Calculations on Sc6InAs2Se3 (C2/m) with r²SCAN yield an atomic volume of 21 Å3/atom. Calculations on Sr4Pd2Bi5 (P2/m) with r2SCAN+rVV10 yield an atomic volume of 31 Å3/atom. Calculations on Sc2O2Se (Fddd) with r²SCAN yield an atomic volume of 14 Å3/atom. Calculations on Mg3Pd2Sn (P4/mmm) with r²SCAN yield an atomic volume of 18 Å3/atom. Calculations on LiPt2Al (I4/mmm) with r²SCAN yield an atomic volume of 13 Å3/atom. With r2SCAN+rVV10, we obtain for C15H17N3OS (P-1) an atomic volume of 9 Å3/atom. Calculations on Cs4RbCuSb2 (R-3m) with r2SCAN+rVV10 yield an atomic volume of 43 Å3/atom. Calculations on V2RuGe (Ama2) with r²SCAN yield an atomic volume of 13 Å3/atom. With r²SCAN, we obtain for Ca3Ni2Si3 (Cmcm) an atomic volume of 19 Å3/atom. Calculations on RbNaZrO3 (C2/c) with r²SCAN yield an atomic volume of 17 Å3/atom. Calculations on ScV2Fe9 (R-3m) with r²SCAN yield an atomic volume of 13 Å3/atom. Calculations on Bi2CuSnS5 (Cmc21) with r²SCAN yield an atomic volume of 23 Å3/atom. With r²SCAN, we obtain for NbMnFe4 (F-43m) an atomic volume of 13 Å3/atom. With r2SCAN+rVV10, we obtain for CsNdZnSe3 (Cmcm) an atomic volume of 31 Å3/atom. With r²SCAN, we obtain for Yb2LuBiO6 (P21/c) an atomic volume of 14 Å3/atom. Calculations on K2Ag2PaSe4 (C2/m) with r2SCAN+rVV10 yield an atomic volume of 27 Å3/atom.